monoclinic Al$_{2}$AsSb [Cm] was studied in DFT-LDA (remark: doubtful), where its average Fermi velocity equals 9.344 10⁵ m/s. cubic TiCo$_{2}$Hg [Fm$\bar{3}$m] was studied in RPBE, where its average Fermi velocity equals 2.782 10⁵ m/s.